Calculated properties

Task: estimate the r2SCAN result for the GaAl3BAs5 (11-20) surface (No. 160) (3.9 Å thin film).
Answer: E_vac − E_CBM 3.73 eV

Task: estimate the r2SCAN+rVV10 result for a free-standing 2D crystal of SnCl2 (stannous chloride) (No. 12) (layer count 2).
Answer: ⟨d_NN⟩ 2.714 Å, geometric thickness (center to center of the outermost atoms) 8.951 Å and average interlayer spacing 5.040 Å

Task: estimate the PBEsol result for a neutral vacancy on the Pd sublattice (V_Pd) (12-fold site) in Pd5SnSe (No. 123) (28-atom host supercell).
Answer: density of states within about 0.4 eV of the Fermi energy 0.585 states/eV per atom

Q: What does PBEsol give for Rh3CoGa4 (No. 123) (remark: without LO-TO splitting)?
A: The maximum zone-center phonon frequency (no LO-TO splitting) is 251 1/cm.

Task: estimate the r2SCAN+rVV10 result for neutral Te on the I site (Te_I) in a sheet of CoTeI (36-atom host supercell) (remark: doubtful: the moment doesn't fit the electron count, so bands are partly filled on this k-mesh).
Answer: total spin moment m_s of the cell 2.567 Bohr magnetons and maximum atom-resolved spin moment 0.515 Bohr magnetons

Task: estimate the HSE06 result for the Cs2PdBi2 (010) surface (No. 63) (15.1 Å thin film).
Answer: calculated lowest direct bandgap 1.256 eV

Q: What does r2SCAN+D4 give for a neutral interstitial H atom (H_i) in Na16Ba6N (No. 229) (46-atom host supercell)?
A: The density of states within about 0.4 eV of the Fermi energy is 0.695 states/eV per atom.

Q: What does PBEsol give for Ir2CoNi (I-4m2)?
A: The lowest zone-center optical phonon frequency (negative if imaginary) is 155.8 1/cm.

Q: What does PBEsol give for Ge5Si3C2 (No. 44)?
A: The average volume per atom is 16.9 Å3/atom.

Task: estimate the rVV10 result for Zr2S3Se (No. 31).
Answer: average volume per atom 24.2 Å3/atom

Q: What does BEEF-vdW give for the (111) surface of Cs2WBr6 (Fm-3m) (12.2 Å film)?
A: The calculated energy gap is 0.00 eV.

Q: What does LDA give for a neutral In vacancy in Ni6In2C (Fm-3m) (36-atom cell)?
A: The density of states within about 0.4 eV of the Fermi energy is 0.513 states/eV per atom.

Task: estimate the r2SCAN+D3(BJ) result for MgRhSb (No. 216).
Answer: density of states within about 0.4 eV of the Fermi energy 0.556 states/eV per atom

Task: estimate the r2SCAN+SOC result for the Hf4InC2As (11-20) surface (No. 187) (8.3 Å thin film) (remark: doubtful: it includes the strain energy of another functional's geometry).
Answer: γ_surf 2.18 J/m^2

Q: What does r2SCAN give for Ga at the Si position (Ga_Si) in V3Si (trivanadium silicide) (No. 5) (sublattice concentration 1/8)?
A: The substitution energy E_sub is 1.33 eV.

Task: estimate the r2SCAN result for NbMo5PtAg (No. 25).
Answer: lattice parameter a 5.021 Å, cell length b 5.035 Å and unit-cell parameter c 5.039 Å

Q: What does SCAN give for Nb2Ta2VAl (No. 12)?
A: The density of states within about 0.4 eV of the Fermi energy is 0.929 states/eV per atom.

Task: estimate the PBEsol+SOC result for Mn3Sn2 (No. 166) (remark: not the ground state).
Answer: magnetic moment 0.80 Bohr magnetons per atom

Q: What does HSE06 give for Ta substituting for Sc in LaSc2Ga2 (I4/mmm) (1 in 10)?
A: The substitution energy E_sub is 1.28 eV.

Task: estimate the r2SCAN result for Co3IrGa4 (No. 47).
Answer: density of states within about 0.4 eV of the Fermi energy 0.431 states/eV per atom, spin polarisation near the Fermi level 7.89 %, shear modulus (VRH average) 80.21 GPa, E_VRH 211.3 GPa, maximum atom-resolved spin moment 0.760 Bohr magnetons and ν (Hill average) 0.317

Q: What does BEEF-vdW give for Pd at the Ir position (Pd_Ir) in Y5Ir2 (No. 2) (sublattice concentration 1/8)?
A: The density of states within about 0.4 eV of the Fermi energy is 1.048 states/eV per atom.

Q: What does HSE06 give for Zr3Ti3Sn2Pb (P-62m)?
A: The calculated energy gap is 0.00 eV.

Q: What does GFN1-xTB (tight binding) give for Sn at the Si position (Sn_Si) in Ge11Si (No. 5) (sublattice concentration 1/4)?
A: The calculated energy gap between occupied and unoccupied states is 0.000 eV.

Q: What does r2SCAN give for Cu at the Ni position (Cu_Ni) in MgNiSi (No. 129) (sublattice concentration 1/8)?
A: The substitution energy E_sub is 0.73 eV.